Calculated properties

| formula | space group | case | functional | remark | result |
|---|---|---|---|---|---|
| O-covered W(110) (2×1, 0.5 ML, threefold hollows) | - | band of the C-H stretch of CH3 bonded to N (mixed with the symmetric C-H stretch of CH3 bonded to Si; the higher in wavenumber of 2 such; one mode per cell) at the reacting site after the step SiMe3(NMe2) → SiMe3* + NMe2*, simulation cell of 1.1 nm² | r2SCAN+rVV10 | such values missed their lab check in r2SCAN+rVV10; the product may have lower forms | ω_harm 2999 cm^-1; anharmonic vibrational frequency in the Morse approximation 2845 cm^-1; harmonic vibrational frequency upon H-to-D isotopic substitution 2187 cm^-1 |
| α-cristobalite SiO2(101) with 4.9 single silanols per nm² | - | band of the O-H stretch of weakly hydrogen-bonded OH bonded to Si (the higher in wavenumber of 2 such; 3 modes per cell) at the reacting site before the step O-H* + HfBr4 → O-HfBr3* + HBr, 1.6 nm² cell | rev-vdW-DF2 | such values missed their lab check in r2SCAN+rVV10 | intensity-weighted mean harmonic frequency 3622 cm^-1 |
| 4H-SiC | - | B–F complex (B_C–F_i), 4H polytype, charge +1, Cs symmetry, local vibrational mode: the 2nd highest of 2, in a phonon gap | PBEsol at r2SCAN's lattice | its lab check passed, but had no case like this | harmonic vibrational wavenumber 645 cm^-1 |
| hydroxylated monoclinic HfO2(-111), with 2.3 terminal OH and 2.3 bridging OH per nm² | - | band of the bend of OH bonded to Hf (one mode per cell) at the reacting site after the step O-H* + RuCp2 → O-Ru(C5H5)* + CpH, 1.3 nm² cell | r2SCAN+rVV10 | such values missed their lab check in r2SCAN+rVV10; the product may have lower forms | ω_harm 723 cm^-1 |
| bare Ru(0001) | - | band of the wag of H bonded to Ru and Si (mixed with the symmetric Ru-Si stretch of SiH bonded to three Ru; the lower in wavenumber of 2 such; one mode per cell) at the reacting site before the step Cl* + SiH3* → SiH3Cl (earlier: SiH3Cl dissociates at its bond to Cl), 1.0 nm² cell | r2SCAN+rVV10 | such values missed their lab check in r2SCAN+rVV10 | ω_harm 383 cm^-1; harmonic vibrational frequency upon H-to-D isotopic substitution 284 cm^-1 |
| m-ZrO2 | - | N–Y complex (N_O–Y_Zr), charge +4, at a 3-fold site of O, C1 symmetry, local vibrational mode: the highest of 3, mainly a stretch of O-N | r²SCAN | its lab check passed, but had no case like this; the structure may be metastable in r2SCAN | harmonic vibrational wavenumber 1339 cm^-1; harmonic vibrational frequency with the defect's ¹⁴N replaced by ¹⁵N 1314 cm^-1; harmonic LVM frequency with one ¹⁶O located 1.25 Å from the defect N replaced by ¹⁸O 1309 cm^-1 |
| AlN(10-10) surface with each top-layer Al capped by one NH2 and each top-layer N by one H | - | band of the bend of NH bonded to Al and Hf (mixed with the bend of NH bonded to three Al; the higher in wavenumber of 2 such; one mode per cell) at the reacting site before the step N-H* + N-Hf(NH2)3* → (N)2Hf(NH2)2* + NH3 (earlier: HfCl4 binds at N-H and loses Cl as HCl, then NH3 replaces the grafted group's Cl with NH2, releasing HCl (three times)), simulation cell of 0.9 nm² | rev-vdW-DF2 | - | ω_harm 894 cm^-1 |
| HfSiO4 | I41/amd | vacancy of O next to interstitial H, charge -2, C1 symmetry, local vibrational mode: the only one | RPBE at r2SCAN's lattice | - | harmonic vibrational frequency (96-site supercell, single k-point) 1682 cm^-1 |
| alpha-quartz GeO2 | P3121 | P on Ge's site next to Y on Ge's site, charge 0, C1 symmetry, local vibrational mode: the 3rd highest of 9, mainly a stretch of O-P | RPBE at r2SCAN's lattice | its lab check passed, but had no case like this; may lie within the host's longitudinal optical band | harmonic vibrational wavenumber 975 cm^-1 |
| clean Rh(111) surface | - | band of the bend of CH bonded to two C and Ru (mixed with the C-C stretch of CH bonded to two C and Ru; the highest in wavenumber of 6 such; 2 modes per cell) at the reacting site after the step RuCp2 → Ru(C5H5)* + C5H5*, simulation cell of 1.0 nm² | rev-vdW-DF2 | such values missed their lab check in r2SCAN+rVV10; the product may have lower forms | intensity-weighted mean harmonic frequency 1400 cm^-1 |
| clean Ir(111) surface | - | band of the bend of IrH bonded to 9 Ir and Si (one mode per cell) at the reacting site after the step SiH2Cl* → SiH2* + Cl* (earlier: SiH2Cl2 dissociates at its bond to Cl), simulation cell of 1.0 nm² | GGA-PBEsol | such values missed their lab check in r2SCAN+rVV10; one H had left the Si atom beforehand, which the equation doesn't show; the product may have lower forms | ω_harm 346 cm^-1 |
| β-Si3N4(0001) with 6.0 NH2/nm² and 6.0 NH/nm² | - | band of the scissor of NH2 bonded to Si (the higher in wavenumber of 2 such; one mode per cell) at the reacting site before the step N-HfCl(NH2)2* + NH3 → N-Hf(NH2)3* + HCl (earlier: HfCl4 binds at N-H and loses Cl as HCl, then NH3 replaces the grafted group's Cl with NH2, releasing HCl (twice)), simulation cell of 1.5 nm² | r2SCAN+rVV10 | such values missed their lab check in r2SCAN+rVV10 | ω_harm 1601 cm^-1; harmonic vibrational frequency upon H-to-D isotopic substitution 1187 cm^-1 |
| cubic Y2O3 | Ia-3 | N–Si complex (N_O–Si_Y), charge +2, C1 symmetry, local vibrational mode: the 3rd highest of 5, mainly a stretch of O-Si | r²SCAN | its lab check passed, but had no case like this | harmonic vibrational wavenumber 796 cm^-1; ω_harm (defect ²⁸Si → ³⁰Si) 788 cm^-1; harmonic LVM frequency with one ¹⁶O located 1.68 Å from the defect Si replaced by ¹⁸O 774 cm^-1 |
| clean amorphous InGaZnO4 surface | - | band of the rock of CH3 bonded to Al (the higher in wavenumber of 2 such; one mode per cell) at the reacting site after the step AlMe2* → AlMe* + Me* (earlier: AlMe3 monomer dissociates at its bond to Me), simulation cell of 1.2 nm² | r2SCAN+rVV10 | such values missed their lab check in r2SCAN+rVV10; one small patch, and a learned potential made the glass; the product may have lower forms | ω_harm 713 cm^-1 |
| monoclinic Ga2O3 | - | Be–Si complex (Be_Ga–Si_Ga), charge 0, at a 4-fold site of Ga, C1 symmetry, local vibrational mode: the highest of 4, mainly a stretch of O-Si | r²SCAN | its lab check passed, but had no case like this | harmonic vibrational wavenumber 904 cm^-1; ω_harm (defect ²⁸Si → ³⁰Si) 892 cm^-1; harmonic LVM frequency with one ¹⁶O located 1.64 Å from the defect Si replaced by ¹⁸O 888 cm^-1 |
| hydroxylated h-La2O3(0001) slab carrying 10.0 OH groups per nm² | - | band of the bend of OH bonded to Hf and two La (the higher in wavenumber of 2 such; one mode per cell) at the reacting site after the step O-H* + O-HfCl3* → (O)2HfCl2* + HCl (earlier: HfCl4 binds at O-H and loses Cl as HCl), simulation cell of 1.2 nm² | r2SCAN+rVV10 | such values missed their lab check in r2SCAN+rVV10; one of several forms of this termination; the product may have lower forms | ω_harm 706 cm^-1; harmonic vibrational frequency upon H-to-D isotopic substitution 523 cm^-1 |
| zinc-blende GaAs | F-43m | Be on Ga's site next to S on As's site, charge 0, C3v symmetry, local vibrational mode: the 2nd highest of 2 | RPBE at r2SCAN's lattice | - | harmonic vibrational frequency (64-site supercell, single k-point) 417 cm^-1 |
| clean Mo(110) surface | - | band of the antisymmetric deformation of CH3 bonded to Ga and Mo (the lower in wavenumber of 2 such; one mode per cell) at the reacting site after the step GaMe3 → GaMe2* + Me*, simulation cell of 1.1 nm² | r2SCAN+rVV10 | such values missed their lab check in r2SCAN+rVV10; the product may have lower forms | ω_harm 1361 cm^-1; harmonic vibrational frequency upon H-to-D isotopic substitution 983 cm^-1 |
| molybdenite (MoS2) | P63/mmc | N–Ti complex (N_S–Ti_Mo), 2H polytype, at the measured lattice, charge -1, Cs symmetry, local vibrational mode: the 3rd highest of 5 | GGA-PBEsol | - | harmonic vibrational wavenumber 527 cm^-1 |
| bixbyite In2O3 | Ia-3 | Be incorporated on the In sublattice (Be_In), charge -1, C1 symmetry, local vibrational mode: the 3rd highest of 3 found about its light atoms, mostly of atoms other than the defect's Be, in a phonon gap | RPBE at r2SCAN's lattice | its lab check passed, but had no case like this | harmonic vibrational wavenumber 276 cm^-1 |
| CuAu-type In0.5Ga0.5As | - | vacancy–H complex (V_In–H_i), In and Ga in alternate (001) planes (the real alloy is mostly random), charge -1, Cs symmetry, local vibrational mode: the highest of 3, mainly a stretch of As-H | HSE06 at r2SCAN's lattice | - | harmonic vibrational frequency (64-site supercell, single k-point) 2127 cm^-1 |
| cubic Sc2O3 | - | vacancy–H complex (V_Sc–H_i), charge -2, C1 symmetry, local vibrational mode: the highest of 3, mainly a stretch of O-H | HSE06 at r2SCAN's lattice | rough, as the stretch pulls hard on its neighbours | harmonic vibrational wavenumber 3485 cm^-1 |
| Si(110) surface with all other sites capped by H | - | band of the Ge-Si stretch of SiH bonded to two Cl and Ge (one mode per cell) at the reacting site after the step SiH2Cl2(g) → SiHCl2* + H* (at two bonded surface atoms (bare Ge and bare Ge)), simulation cell of 1.3 nm² | rev-vdW-DF2 | the product may have lower forms | ω_harm 316 cm^-1 |
| zinc-blende InP | F-43m | Be on In's site next to P on In's site, charge +1, Cs symmetry, local vibrational mode: the 2nd highest of 14 found about its light atoms | HSE06 at r2SCAN's lattice | further local modes may be missing; the cell may be too small | harmonic vibrational frequency (64-site supercell, single k-point) 472 cm^-1 |